First-principles data

MVS predicts that BaCaFeO5Sr (Imm2, no. 44) (remark: doubtful) has a magnetic moment per atom of 0.4 μB/atom.
r2SCAN+rVV10 predicts that Co3NPt (Pm-3m, no. 221) ((001) in-plane biaxial strain of -2%) has a magnetic moment per atom of 1.1 μB/atom.
TM gives NbVCo2Sb2 (P-4m2) a magnetic moment per atom of 0.3 μB/atom.
WC predicts that PtNi4 (I4/m) (-4.5% uniaxial strain along [110]) has a magnetic moment per atom of 0.6 μB/atom.
PBEsol predicts that HgMn3S2Te2 (P3m1, no. 156) (remark: not the ground state) has a magnetic moment per atom of 1.8 μB/atom.
HSE06 predicts that BCr2In (P63/mmc, no. 194) has a magnetic moment per atom of 1.2 μB/atom.
LDA predicts that ScRhFeCd (F-43m) has a magnetic moment per atom of 0.4 μB/atom.
WC predicts that F6HfMn (R-3, no. 148) (same cell size and shape as MnTiF6) has a magnetic moment per atom of 0.6 μB/atom.
PBEsol0 predicts that AsF6NiRb (P3, no. 143) has a magnetic moment per atom of 0.2 μB/atom.
HISS gives AuCoCu (P3m1, no. 156) ((11-20) in-plane biaxial strain of +2%) a magnetic moment per atom of 0.7 μB/atom.
r2SCAN+rVV10 predicts that AlCoRu (Cmcm, no. 63) has a magnetic moment per atom of 0.9 μB/atom.
HSE06 predicts that AlB2-type chromium diboride (P6/mmm, no. 191) (+2.25% (11-20) biaxial strain, out-of-plane dimension fixed) has a magnetic moment per atom of 0.8 μB/atom.
LDA predicts that 1T-vanadium(IV) telluride (P-3m1, no. 164) ((0001) in-plane biaxial strain of -3%) has a magnetic moment per atom of 0.1 μB/atom.
rSCAN gives Al3CCo8 (P422, no. 89) (same cell size and shape as W8Al3C) a magnetic moment per atom of 1.1 μB/atom.
HISS predicts that Cu2NiS3SiTe (Cm, no. 8) has a magnetic moment per atom of 0.2 μB/atom.
PBEsol+SOC predicts that GaPrSe2 (Pm, no. 6) has a magnetic moment per atom of 0.5 μB/atom.